DFT results

Ag8InTe6 in P1, No. 1, long dopant–dopant distance by HSE06 hybrid DFT → N(E) within ~0.4 eV of E_F 0.279 states/eV per atom
TiNi9Sb2 in P4/mmm, neutral Ni vacancy (site 2 of 4), 48-atom cell by r2SCAN meta-GGA → N(E) within ~0.4 eV of E_F 0.627 states/eV per atom
KPrS2 in R-3m, No. 166 by TM → N(E) within ~0.4 eV of E_F 1.073 states/eV per atom, spin polarisation of the electronic states near the Fermi level 100 %, max. atomic spin moment m_s 1.903 μ_B
Ti8Co6PdPt in P2/m by HSE06 hybrid DFT → N(E) within ~0.4 eV of E_F 0.496 states/eV per atom, spin polarisation of the electronic states near the Fermi level 21.21 %, max. atomic spin moment m_s 1.802 μ_B